Computed values

AlZn2CuS4 [I-4, tetragonal]; HSE06; magnetization M: 0.00 Bohr magnetons per atom
AgBaTeF [P4/nmm, tetragonal]; HSE06; calculated electronic band gap: 2.51 eV
CoZr5Sb3(21-30) surface [P63/mcm, hexagonal]; r²SCAN; E_surf: 1.28 J/m²
double perovskite WMnBa2O6 [Fm-3m, cubic]; r2SCAN+U, Reuss's bound at 300 K; KR (300 K, r2SCAN+U): 128.7 GPa
AlY3O6 [Cmc21, orthorhombic]; HSE06; mean atomic volume: 13.0 Å³ per atom
GaPtTi2 [P4/mmm, tetragonal]; r²SCAN; bulk modulus B: 161 GPa
Sc2InN [P63/mmc], (10-10) surface; r²SCAN; work function: 3.49 eV
Mo5CaO8 [P21/c, monoclinic]; r²SCAN; calculated electronic band gap: 0.27 eV
Sn9Li2Rb3 [Immm, orthorhombic]; r²SCAN; mass density: 5.21 g/cc; signed distance to the hull of all other phases (positive above): 46 meV atom⁻¹; atomisation energy per atom: 2.71 eV atom⁻¹; density of states at the Fermi energy: 0.32 per eV per atom
SnAlV4 [Cmmm, orthorhombic]; r2SCAN, from the Fermi surface; mean free-carrier plasma frequency ωpl: 2.09 eV
AuTa2(100) surface [P42/mnm, tetragonal]; r²SCAN; work function: 4.71 eV
LiSbO3(11-23) surface [R3c, rhombohedral]; r²SCAN (remark: may be polar); E_surf: 1.69 J/m²
calcium ferrite-type Al2MgO4 [Pnma, orthorhombic]; r²SCAN; r2SCAN-BTE κl ∥ a at 600 K: 3.48 W/(m K); lattice contribution to the thermal conductivity along b at 600 K (Boltzmann transport, r2SCAN meta-GGA): 8.39 W/(m K); lattice thermal conductivity along the c axis at 600 K (BTE, r2SCAN): 3.88 W/(m K); mean free path above which phonons carry half of the heat at 600 K (Boltzmann transport, r²SCAN): 2.9 nm; average lattice thermal conductivity κL at 600 K without isotope scattering (Boltzmann transport equation, r2SCAN): 5.27 W/(m K); four-phonon contribution to the total scattering rate of heat-carrying phonons at 600 K (BTE, r2SCAN): 17.6 %
WLa2N3 [C2/c, monoclinic]; r²SCAN; calculated electronic band gap: 0.00 eV
MoTl2O4 [C2, monoclinic]; r2SCANh; calculated electronic band gap: 4.19 eV
Al3NiY3Ge2 [P-62m, hexagonal]; r²SCAN; bulk modulus B: 92 GPa
Ga4Co5Fe [R-3m, rhombohedral], wavelength: 555, thickness: 200; r²SCAN; colour coordinate b*: 7; CIELAB chroma C*ab: 9; flat-surface solar absorptance: 42 %; daylight transmittance at a film thickness of 200 nm: 0.00 %; bandwidth of hyperbolic dispersion: 0.04 eV; reflectance contrast between polarisations at 555 nm: 7 points
Ti4BN2 [Cmcm, orthorhombic]; anisotropic Eliashberg theory in r2SCAN; Tc within anisotropic Migdal-Eliashberg theory at the r2SCAN level: 0.0 K
Be2Zr3B4 [C2/m, monoclinic]; r²SCAN; bandwidth of hyperbolic dispersion: 0.00 eV; CIELAB chroma C*ab: 1; lightness in CIE L*a*b* colour space: 68.4; CIELAB a*: -1; colour coordinate b*: -1; minimum plasma frequency over polarization directions: 4.66 eV
LiSc3S4 [C2/m]; r²SCAN; bulk modulus B: 85 GPa
Zn2MgSe3 [Cc, monoclinic]; DD-RSH-CAM with spin-orbit coupling; calculated electronic band gap: 3.33 eV
C15 Bi2K; r2SCAN+rVV10; magnetization M: 0.00 Bohr magnetons per atom
Ni7MnAs2 [I4/mmm, tetragonal]; r²SCAN; mean atomic volume: 12.4 Å³ per atom
Ga3CrMg2 [Amm2, orthorhombic]; r²SCAN; mass density: 4.86 g/cc; signed distance to the hull of all other phases (positive above): 93 meV atom⁻¹; atomisation energy per atom: 2.66 eV atom⁻¹; density of states at the Fermi energy: 0.32 per eV per atom